Computed values

The (1 0 0) surface of NiO6Ta2 [P4_2/mnm, #136] (9.5-Å-thick slab) was studied in DFT (r2SCAN), where its EA equals 5.39 eV.

Within DFT (r2SCAN), InSc2Si2 [P4/mbm, #127] is found to have a formation enthalpy of -0.64 eV atom⁻¹.

The point defect V_Bi^0 in Bi3Ga3Zr10 [P-62m, #189] (32-atom host supercell) was studied in r2SCAN+SOC, where its electronic density of states near the Fermi level (within about 0.4 eV) equals 0.720 states/eV per atom.

Within DD-r2SCANH, In substituting for Tl in NaMoTl2F6 [Fm-3m] (1 in 6) is found to have a calculated widest DOS gap near the Fermi level EF of 4.659 eV, a calculated HOMO-LUMO gap of 4.659 eV, a total magnetic moment per cell of 9 Bohr magnetons and a maximum local spin moment of 2.020 Bohr magnetons.

Within DFT (r2SCAN), Cu2In3Mg3Rh [P-62m, #189] (remark: doubtful) is found to have an electronic density of states near the Fermi level (within about 0.2 eV) of 0.339 states/eV per atom.

The point defect Na_Zr in N5Ti2VZr2 [R-3m, #166] (site fraction 1/8) was studied in OFR2 (remark: doubtful: it includes the strain energy of another functional's geometry), where its energy of substitution equals 1.87 eV.

Within HISS, the point defect V_Sb^0 (site 2 of 2) in Ba8Sb5Te [I-4, #82] (28-atom host supercell) (remark: doubtful: the average over energy may be far from the value at the Fermi level itself, and can even change the other way) is found to have an electronic density of states near the Fermi level (within about 0.4 eV) of 0.099 states/eV per atom.

Pt2ScZn [P4/mmm, #123] was studied in hybrid DFT (HSE06), where its electronic density of states near the Fermi level (within about 0.2 eV) equals 0.193 states/eV per atom and its Fermi-surface average of vF equals 10.36 10⁵ m/s.

The point defect Pb_In (next to 2 As and 2 P) in As5Ga4In2P [Cm, #8] (site fraction 1/6) was studied in DFT (r2SCAN), where its cell length a equals 13.58 Å, its unit-cell parameter b equals 4.091 Å, its c lattice constant equals 11.67 Å, its ⟨d⟩ from the doped site to its 4 NNs equals 2.733 Å and its relative change in volume per atom equals 1.388 %.

The (1 0 0) surface of Mo4V3 [I4/mmm, #139] (6.1-Å-thick slab) was studied in hybrid DFT (HSE06), where its calculated bandgap equals 0.00 eV.

Within DFT (PBEsol), CaMnF6 [Fm-3m] is found to have a maximum local spin moment of 2.667 Bohr magnetons.

The (10-10) surface of MgS3Sr2 [P-3m1, #164] (10.5-Å-thick slab) was studied in HISS, where its calculated bandgap equals 2.78 eV.

A neutral Sn-on-Ca antisite in Ca3CoIn3Sn2 [P-62m] (27-atom cell) was studied in r2SCAN+rVV10, where its electronic density of states near the Fermi level (within about 0.4 eV) equals 0.331 states/eV per atom.

The (0 0 1) surface of Ge2O6V [C2/c, #15] (10.4-Å-thick slab) was studied in DFT (PBEsol), where its γ_surf equals 1.20 J m-2.

The (11-20) surface of C2GeSnTi4 [P-6m2, #187] (7.8-Å-thick slab) was studied in hybrid DFT (HSE06), where its electronic density of states near the Fermi level (within about 0.2 eV) equals 0.346 states/eV per atom.

The point defect Hf_W in Al5W [P6_322, #182] (site fraction 1/6) was studied in MS0, where its electronic density of states near the Fermi level (within about 0.4 eV) equals 0.230 states/eV per atom.

Within DFT (PBEsol), FePdTe2 [P-3m1, #164] (remark: without LO-TO splitting) is found to have a highest optical phonon frequency at Γ of 190 cm^-1.

Within BEEF-vdW, the point defect Pb_Ga in C2GaNb3 [P6_3/mmc, #194] (site fraction 1/8) is found to have an electronic density of states near the Fermi level (within about 0.4 eV) of 0.340 states/eV per atom.

A neutral Te interstitial in Sc4P3Te [P63/mmc] (48-atom cell, from the pure elements) was studied in DFT (PBEsol), where its formation enthalpy equals 4.25 eV.

The (11-20) surface of Br6KNaTe [P312, #149] (14.7-Å-thick slab) was studied in DFT (LDA), where its ionization potential (IP) equals 6.09 eV.

Within hybrid DFT (HSE06), O8Sn3Zr [I-42m, #121] is found to have a calculated bandgap of 3.57 eV.

Within r2SCAN-L, Ga2Ir2La [I4/mmm, #139] is found to have an electronic density of states near the Fermi level (within about 0.4 eV) of 0.459 states/eV per atom.

Within MS-PBEl, the point defect Hf_Y in Al5NiY [P4/mmm, #123] (with 25% hafnium) is found to have an electronic density of states near the Fermi level (within about 0.4 eV) of 0.326 states/eV per atom.

The point defect V_Zn^0 in Ga5Ti5Zn2 [C2/m, #12] (36-atom cell, chemical potentials of the pure elements) was studied in MACE-MPA-0 (machine-learned potential), where its formation enthalpy equals 0.99 eV.

The (10-11) surface of CHf2N4 [P-3m1, #164] (8.5-Å-thick slab) was studied in vdW-DF-C09, where its EA equals 2.91 eV.

Cl substituting for O (site 6 of 6) in BaV3O8 [P21/m] (6.25% Cl) was studied in PBEsol+DMFT, where its largest paramagnetic-state d-shell local moment at long times equals 0.959 Bohr magnetons and its largest instantaneous d-shell magnetic moment equals 1.614 Bohr magnetons.

The (11-20) surface of Co4PdNi [P-6m2] (3.8 Å film) was studied in hybrid DFT (HSE06), where its vacuum work function equals 4.42 eV.

The point defect Rh_Zn^0 in Pt2RhZn4 [I4/mmm, #139] (28-atom cell, chemical potentials of the pure elements) was studied in r2SCAN+D3(BJ), where its formation enthalpy equals 1.68 eV.

The (001) surface of ZrCuGe [P4/nmm] (6.7 Å film) was studied in hybrid DFT (HSE06), where its calculated bandgap equals 0.00 eV.

The point defect V_S^0 (next to 1 Ge and 2 Sb) in Ge2S3Sb [P-1, #2] (36-atom cell, chemical potentials of the pure elements) was studied in r2SCAN+rVV10, where its formation enthalpy equals 1.59 eV.

The point defect Rh_Pd (site 1 of 7) in AsPd14Zn [Amm2, #38] (site fraction 1/28) was studied in DFT (PBEsol), where its electronic density of states near the Fermi level (within about 0.4 eV) equals 1.203 states/eV per atom.

Within DFT (r2SCAN), the point defect Pt_Mn^0 in MnPd3Pt4 [I4/mmm, #139] (32-atom host supercell) is found to have an average outward displacement of the defect's nearest neighbors of 0.019 Å and a largest displacement magnitude among host-lattice atoms of 0.035 Å.